First-principles data

## trigonal CaMg2SbAs (P3m1)
r2SCAN and r2SCAN+rVV10 results
remark: signs depend on the cell's orientation
33 component of the linear electro-optic tensor r: 1.28 pm/V
22 component of the linear electro-optic tensor r: -0.61 pm/V
51 component of the linear electro-optic tensor r: 0.49 pm/V
13 component of the linear electro-optic tensor r: 0.40 pm/V

## triclinic SrLa5F17 (P1)
r²SCAN results
remark: signs depend on the cell's orientation
63 component of the linear electro-optic tensor r: 0.06 pm/V
31 component of the linear electro-optic tensor r: 0.06 pm/V
33 component of the linear electro-optic tensor r: -0.06 pm/V
13 component of the linear electro-optic tensor r: 0.04 pm/V
62 component of the linear electro-optic tensor r: 0.04 pm/V
61 component of the linear electro-optic tensor r: -0.03 pm/V

## monoclinic KYGeS4 (P21)
r2SCAN and r2SCAN+rVV10 results
remark: signs depend on the cell's orientation
22 component of the linear electro-optic tensor r: -3.70 pm/V
32 component of the linear electro-optic tensor r: 1.19 pm/V
52 component of the linear electro-optic tensor r: -0.75 pm/V
43 component of the linear electro-optic tensor r: 0.63 pm/V
12 component of the linear electro-optic tensor r: 0.51 pm/V
61 component of the linear electro-optic tensor r: 0.33 pm/V

## Lu3Y13O24 (C2)
r²SCAN results
remark: signs depend on the cell's orientation
63 component of the linear electro-optic tensor r: 0.02 pm/V
52 component of the linear electro-optic tensor r: -0.01 pm/V